Simulation summary

Formula  Space group  Functional  Result
C32H28CaO14PbS4  C2/m  r²SCAN+rVV10 shifted to the HSE06 gap  n(589 nm) at 51° from the a axis 1.77; refractive index n along [010] at λ = 589 nm 1.81; n at 589 nm along the indicatrix axis 12° from the crystallographic c axis 1.90
Fe5Al3  Im-3m  DFT-r2SCAN  Fe 3d orbital occupancy per atom 6.8; E_F-referenced center of mass of the occupied Fe 3d partial DOS -2.69 eV; Al 3p orbital occupancy per atom 2.6; E_F-referenced center of mass of the occupied Al 3p partial DOS -4.07 eV
LaZnPO  R-3m  DFT-r2SCAN  m*_DOS (electrons) 0.50 m0; effective DOS N_c (T = 300 K) 8.9e+18 cm⁻³; E_CB2 − E_CB1 0.15 eV; hole effective mass 0.63 m0; hole DOS mass m_dh 1.6 m0; effective density of states for holes at T = 300 K 5.1e+19 cm⁻³
Ba2AuGe  P21/m  DFT-r2SCAN  CIE L* 70; CIELAB a* (+ red, − green) -4; CIELAB yellow-blue coordinate b* 4; CIELAB chroma C* 5
Ni2RhTe6  P-31m  r²SCAN+rVV10  CIE L* 82; CIELAB a* (+ red, − green) 0.00; CIELAB yellow-blue coordinate b* 2; CIELAB chroma C* 2
BiCuS  Pnma  DFT-r2SCAN  atomic volume 23.9 Å3/atom
CaLa2Pt2  P4/mbm  DFT-r2SCAN  Drude plasma energy ħΩ_p 3.04 eV; Fermi velocity v_F (rms) 3.53 ×10⁵ m/s; ρλ 20.1 ×10⁻¹⁶ Ω m²; ω_p,min 2.99 eV; Drude plasma energy (maximum over directions) 3.13 eV; resistivity × MFP along the best axis 19.0 ×10⁻¹⁶ Ω m²
PrIr3B2  P6/mmm  DFT-r2SCAN  density of states at the Fermi level 0.39 per eV per atom
Sc4MgRh2Ga  R-3m  DFT-r2SCAN  atomic volume 18.3 Å3/atom
Cd3BeS4  I-42m  GW (G0W0@r²SCAN)  computed min. direct gap 3.05 eV; Z factor at the valence band edge 0.78; QP renormalization factor Z_CBM 0.81; computed band gap in the presence of spin-orbit coupling 3.03 eV; computed minimum vertical band gap in the presence of SOC 3.03 eV
MgCu4Al  F-43m  DFT-r2SCAN  density of states at the Fermi level 0.44 per eV per atom
MnRhGa2  P4/mmm  DFT-r2SCAN  magnetic moment per atom 0.70 Bohr magnetons per atom
V2O3F3  P1  r²SCAN+U  magnetic moment per atom 0.00 Bohr magnetons per atom
Sc4SbN3  P63/mmc  DFT-r2SCAN  bulk elastic modulus 153 GPa
Nd4Si3S12  R3c  DFT-r2SCAN  average atomic basin volume of neodymium from Bader analysis 19.0 Å³; average atomic basin volume of silicon from Bader analysis 5.5 Å³; average atomic basin volume of sulfur from Bader analysis 27.7 Å³
CaTiSiO5 (calcium titanium silicate)  C2/c  DFT-r2SCAN  average net Bader charge per Ca atom 1.64 e; average net Bader charge per Ti atom 2.40 e; average net Bader charge per Si atom 3.31 e; average net Bader charge per O atom -1.47 e